First-principles data

With r2SCAN meta-GGA, we obtain for the (312) face of Co5AlSi2 (#123) a specific surface energy of 2.35 J m-2.

With r2SCAN meta-GGA, we obtain for the (132) face of Ti2B2O7 (#12) a specific surface energy of 0.61 J m-2.

Calculations on the (11-1) surface of K4Pt5I6Cl12 (P-1) with r2SCAN meta-GGA yield a specific surface energy of 0.14 J m-2.

Calculations on the (01-12) face of CuNiO3 (#161) with r2SCAN meta-GGA yield a specific surface energy of 1.12 J m-2.